Computed values

crystal  space group  system  functional  strain energy per atom [meV/atom]  uniaxial stress σ (positive in tension) [GPa]
Pb4SnS3Te2  I4mm  -2% uniaxial strain along [110]  PET-MAD-S 1.6 (machine-learned potential)  4.419  -2.392
Zr2Ta5C7  C2/m  +0.8% uniaxial strain along [001]  MACE-MPA-0 (machine-learned potential)  1.322  4.524